First-principles data

the reaction IrCl(CO)3(g) + 1/2 SiH(CH3)3(g) → Ir(s) + 1/2 SiCl(CH3)3(g) + 3 CO(g) + 1/2 HCl(g) was studied in ωB97M(2) with measured sublimation enthalpies (remark: the same calculation in ωB97M-V missed its lab check), where its reaction enthalpy at 298 K equals 1.28 eV.